Calculated properties

DFT-PBEsol gives a (110)-oriented surface of barium palladium germanide Ba3Pd2Ge4 (No. 12) (15.9 Å film) an electronic density of states near the Fermi level (within about 0.2 eV) of 0.605 states/eV per atom. r2SCAN-L predicts that ordered Sr0.5Ca1.5Zn (No. 123) has an electronic density of states near the Fermi level (within about 0.2 eV) of 0.840 states/eV per atom. BEEF-vdW gives FeIr2Rh (I-4m2) an electronic density of states near the Fermi level (within about 0.2 eV) of 0.980 states/eV per atom, a Fermi velocity averaged over the Fermi surface of 3.483 10⁵ m/s, a spin polarisation near the Fermi level of 6.54 % and a largest local spin magnetic moment μ_spin of 2.807 μ_B. DFT-PBEsol gives a (100)-oriented surface of zirconium tungsten nitride Zr3W3N4 (No. 5) (3.9 Å film) an electronic density of states near the Fermi level (within about 0.2 eV) of 0.569 states/eV per atom. DFT-PBEsol gives a (001)-oriented surface of intermetallic Mg2YGa4 (No. 15) (14.4 Å film) an electronic density of states near the Fermi level (within about 0.2 eV) of 0.451 states/eV per atom. HSE12s gives a (10-10)-oriented surface of calcium palladium antimonide Ca2Pd3Sb (No. 194) (14.5 Å film) an electronic density of states near the Fermi level (within about 0.2 eV) of 0.402 states/eV per atom. optB88-vdW gives a (101)-oriented surface of intermetallic Zr4RuRh (No. 123) (9.4 Å film) an electronic density of states near the Fermi level (within about 0.2 eV) of 0.872 states/eV per atom. DFT-r2SCAN gives the magnesium copper zinc selenide MgCuZn2Se4 (No. 121) an electronic density of states near the Fermi level (within about 0.2 eV) of 0.658 states/eV per atom.